Simulation summary

Q: What does rev-vdW-DF2//r2SCAN+rVV10 give for the reaction O-SiH3* + NH3 → O-SiH2(NH2)* + H2 (co-reactant's ligand exchange; following O-H* + SiH3(NiPr2) → O-SiH3* + HNiPr2; the grafted Si is bonded to one O of the surface) on hydroxylated α-cristobalite SiO2(101) with 4.9 single silanols per nm² (1.63 nm² cell) (remark: r2SCAN+rVV10 missed its lab check on barriers; a higher saddle may lie on the way)?
A: The forward reaction barrier from the adsorbed state is 1.23 eV, the apparent barrier referenced to separated reactants is 0.53 eV and the reverse activation energy from the adsorbed products is 1.48 eV.

Q: What does PBEsol on HSE06 geometries give for Mg on the Si site (MgSi) in 4H-silicon carbide (4H polytype, charge +1, spin 3/2, on the quasi-cubic site of Si, about C3v symmetry, nucleus: C with 3 Si at 1.86 Å and 1 Mg at 2.16 Å, with the most spin, mean of 4 alike)?
A: The isotropic ¹³C hyperfine coupling constant is 7.51 MHz, the anisotropic ¹³C HFC A_aniso (A∥ = A_iso + 2A_aniso) is 9.72 MHz and the atomic spin population (Voronoi partitioning) is 0.341 electrons.